DFT results

r2SCAN+rVV10 gives C₁₂H₁₄CdN₄O₇S (#9) a density ρ of 1.94 g/cm3.